ZrCrRuAl in F-43m, #216 / r²SCAN / volume: 15.7 Å³/atom
Cu2AuZn5 in Fmmm, #69 / r²SCAN / volume: 13.7 Å³/atom